First-principles data

Pt on Si's site near the interface of pseudomorphic Si0.75Ge0.25 on Si(001), depth 1.9 Å in Si (interface 1), site coordinated by 4 Si | HSE06 hybrid DFT (remark: one site in one model) | ε_vert(0→-1) − E_VBM(Si₀.₇₅Ge₀.₂₅): 0.75 eV | E_rel (q: 0 → -1, after the vertical transition): 0.12 eV | ε_vert(-1→0) − E_VBM(Si₀.₇₅Ge₀.₂₅): 0.51 eV | E_rel (q: -1 → 0, after the vertical transition): 0.13 eV | configuration-coordinate difference ΔQ between the 0 and -1 charge states: 2.2 amu^½ Å